DFT results

compound, symmetry, theory, result
BeInAl2SiN5, Cc, DFT-HSE06, magnetic moment per atom 0.00 μ_B/atom
SiTeS4, P2_1/c, r2SCAN+rVV10, mean atomic volume 25.0 Å³ per atom
YCoMnO5, P4/mmm, r2SCAN+U, mean atomic volume 13.0 Å³ per atom
GaSnTaS5, P3m1, r2SCAN+rVV10, ρ 5.15 g/cm^3; formation energy with respect to competing phases 88 meV per atom; cohesive energy 4.57 eV/atom; DOS at the Fermi level 0.26 per eV per atom